Computed values

With HSE06 on r2SCAN geometries, we obtain for an O atom (bonded to 2 In and 1 Ga; 3.76 Å from the defect) at an O vacancy (charge +2; the missing O was bonded to 2 In and 2 Zn; nearest metals Zn at 2.2 Å, In at 2.4 Å, In at 2.4 Å, Ga at 3.0 Å and Zn at 3.5 Å) in amorphous-phase InGaZnO₄ (remark: such values missed their lab check; a learned potential made the glass; includes a lasting rearrangement of the glass) a C_Q(¹⁷O) of 5.09 MHz.